{"compound": "GaInS3", "space_group": "R3c", "method": "DFT-PBEsol", "elastic constant C33 [GPa]": 122.2, "elastic constant C44 [GPa]": 15.28, "Poisson's ratio (Hill average)": 0.369, "longitudinal speed of sound in a polycrystal [km/s]": 4.913, "transverse speed of sound in a polycrystal [km/s]": 2.236, "elastic Debye temperature [K]": 277.1}
{"compound": "AgCo2Ta", "space_group": "P4/mmm", "method": "DFT-PBE", "elastic constant C33 [GPa]": 281.1, "elastic constant C44 [GPa]": 134.3}
{"compound": "NaInF4", "space_group": "R-3m", "method": "DFT-PBE", "elastic constant C33 [GPa]": 79.59, "elastic constant C44 [GPa]": 30.19, "Poisson's ratio (Hill average)": 0.329, "longitudinal speed of sound in a polycrystal [km/s]": 4.558, "transverse speed of sound in a polycrystal [km/s]": 2.303, "elastic Debye temperature [K]": 323.7}
{"compound": "Mo2WTa2", "space_group": "I4mm", "method": "DFT-PBEsol", "elastic constant C33 [GPa]": 441.7, "elastic constant C44 [GPa]": 91.11}
{"compound": "ZnLa2", "space_group": "I4/mcm", "method": "DFT-PBEsol", "elastic constant C33 [GPa]": 62.08, "elastic constant C44 [GPa]": 20.75, "highest zone-centre vibration of the computed cell [cm⁻¹]": 215.8, "Poisson's ratio (Hill average)": 0.292, "longitudinal speed of sound in a polycrystal [km/s]": 3.178, "transverse speed of sound in a polycrystal [km/s]": 1.724}
{"compound": "RbCs5Cl6", "space_group": "P-3m1", "method": "DFT-PBEsol", "elastic constant C33 [GPa]": 20.35, "elastic constant C44 [GPa]": 11.11}
{"compound": "HfTaNbC3", "space_group": "I4mm", "method": "DFT-PBEsol", "elastic constant C33 [GPa]": 679.1, "elastic constant C44 [GPa]": 185.0, "Poisson's ratio (Hill average)": 0.211, "longitudinal speed of sound in a polycrystal [km/s]": 7.064, "transverse speed of sound in a polycrystal [km/s]": 4.277, "elastic Debye temperature [K]": 626.3}
{"compound": "PtNi2Cu2Al5", "space_group": "P3m1", "method": "DFT (LDA)", "elastic constant C33 [GPa]": 245.5, "elastic constant C44 [GPa]": 68.56, "Poisson's ratio (Hill average)": 0.296, "longitudinal speed of sound in a polycrystal [km/s]": 5.830, "transverse speed of sound in a polycrystal [km/s]": 3.138, "elastic Debye temperature [K]": 435.6}
{"compound": "Ti2HfN3", "space_group": "I4/mmm", "method": "DFT-PBEsol", "elastic constant C33 [GPa]": 582.3, "elastic constant C44 [GPa]": 144.2, "Poisson's ratio (Hill average)": 0.237, "longitudinal speed of sound in a polycrystal [km/s]": 7.819, "transverse speed of sound in a polycrystal [km/s]": 4.590, "elastic Debye temperature [K]": 700.3}
{"compound": "ScInO3", "space_group": "R3c", "method": "DFT (LDA)", "elastic constant C33 [GPa]": 241.3, "elastic constant C44 [GPa]": 75.47, "Poisson's ratio (Hill average)": 0.328, "longitudinal speed of sound in a polycrystal [km/s]": 7.032, "transverse speed of sound in a polycrystal [km/s]": 3.556, "elastic Debye temperature [K]": 520.3}
{"compound": "LaSiGeNbO8", "space_group": "I-4m2", "method": "DFT-r2SCAN", "elastic constant C33 [GPa]": 389.6, "elastic constant C44 [GPa]": 64.68, "highest zone-centre vibration of the computed cell [cm⁻¹]": 1034, "Poisson's ratio (Hill average)": 0.330, "longitudinal speed of sound in a polycrystal [km/s]": 7.422, "transverse speed of sound in a polycrystal [km/s]": 3.738}
{"compound": "Pb3S2Se", "space_group": "I4/mmm", "method": "DFT-PBEsol", "elastic constant C33 [GPa]": 146.0, "elastic constant C44 [GPa]": 18.48, "Poisson's ratio (Hill average)": 0.269, "longitudinal speed of sound in a polycrystal [km/s]": 3.558, "transverse speed of sound in a polycrystal [km/s]": 2.001, "elastic Debye temperature [K]": 222.1}
{"compound": "TaRuN", "space_group": "P4/nmm", "method": "DFT-PBE", "elastic constant C33 [GPa]": 414.1, "elastic constant C44 [GPa]": 131.0}
{"compound": "Nb3NiZn", "space_group": "I4mm", "method": "DFT-PBE", "elastic constant C33 [GPa]": 250.3, "elastic constant C44 [GPa]": 49.24}
{"compound": "TaNbRu2", "space_group": "P4/mmm", "method": "DFT-PBE", "elastic constant C33 [GPa]": 341.6, "elastic constant C44 [GPa]": 71.49, "Poisson's ratio (Hill average)": 0.340, "longitudinal speed of sound in a polycrystal [km/s]": 5.304, "transverse speed of sound in a polycrystal [km/s]": 2.611, "elastic Debye temperature [K]": 345.8}
{"compound": "Ge13Si", "space_group": "R3m", "method": "DFT-PBEsol", "elastic constant C33 [GPa]": 145.5, "elastic constant C44 [GPa]": 44.02, "Poisson's ratio (Hill average)": 0.217, "Vickers hardness (empirical estimate) [GPa]": 7.229}
{"compound": "GeBiSb3Te7", "space_group": "P3m1", "method": "rev-vdW-DF2", "elastic constant C33 [GPa]": 45.44, "elastic constant C44 [GPa]": 31.94}
{"compound": "B3N2P", "space_group": "P3m1", "method": "DFT-PBEsol", "elastic constant C33 [GPa]": 668.8, "elastic constant C44 [GPa]": 179.9, "Poisson's ratio (Hill average)": 0.201, "Vickers hardness (empirical estimate) [GPa]": 28.60, "longitudinal speed of sound in a polycrystal [km/s]": 12.36, "transverse speed of sound in a polycrystal [km/s]": 7.564}
{"compound": "AlTh2", "space_group": "I4/mcm", "method": "DFT-PBEsol", "elastic constant C33 [GPa]": 85.01, "elastic constant C44 [GPa]": 42.27, "Poisson's ratio (Hill average)": 0.325, "longitudinal speed of sound in a polycrystal [km/s]": 3.327, "transverse speed of sound in a polycrystal [km/s]": 1.696, "elastic Debye temperature [K]": 188.4}
{"compound": "AlInS3", "space_group": "R32", "method": "DFT-PBE", "elastic constant C33 [GPa]": 135.1, "elastic constant C44 [GPa]": 28.22, "highest zone-centre vibration of the computed cell [cm⁻¹]": 351.6, "Poisson's ratio (Hill average)": 0.322, "longitudinal speed of sound in a polycrystal [km/s]": 5.702, "transverse speed of sound in a polycrystal [km/s]": 2.924}
{"compound": "GaInCdSe4", "space_group": "I-4", "method": "DFT-PBE", "elastic constant C33 [GPa]": 41.98, "elastic constant C44 [GPa]": 22.07, "highest zone-centre vibration of the computed cell [cm⁻¹]": 235.7, "energy of mixing from CdGa2Se4 and CdIn2Se4 in the I-4 structure [meV/atom]": -0.124, "Poisson's ratio (Hill average)": 0.253, "longitudinal speed of sound in a polycrystal [km/s]": 3.122}
{"compound": "Pt4Ru", "space_group": "I4/mmm", "method": "DFT-PBE", "elastic constant C33 [GPa]": 368.3, "elastic constant C44 [GPa]": 96.31}
{"compound": "RbC8", "space_group": "P6/mmm", "method": "DFT-PBE", "elastic constant C33 [GPa]": 32.34, "elastic constant C44 [GPa]": 3.83, "Poisson's ratio (Hill average)": 0.217}
{"compound": "TaSiC2", "space_group": "P6_3mc", "method": "DFT-PBEsol", "elastic constant C33 [GPa]": 414.6, "elastic constant C44 [GPa]": 55.45}